Calculated properties

Q: What does HSE03 give for a (010) slab of HfPdSi (space group Pnma, no. 62) (5.8 Å film)?
A: The work function φ is 4.39 eV.

Q: What does GGA-PBE give for a (100) slab of Ni₂GeSi (space group Pmn2₁, no. 31) (8.4 Å film)?
A: The work function φ is 4.45 eV.

Q: What does PW91 give for the (100) surface of SrSnP (space group P4/nmm) (4.3 Å film)?
A: The work function φ is 3.12 eV.

Q: What does PBE+D3(BJ) give for a (110) slab of rock-salt LuS (space group Fm3̄m, no. 225) (9.4 Å film)?
A: The work function φ is 3.26 eV.